[DFT (r2SCAN)] Si: silicon with 2 C, 1 N and 1 H added, and 1 Si removed, structure d12921: energy from the start = -0.69 eV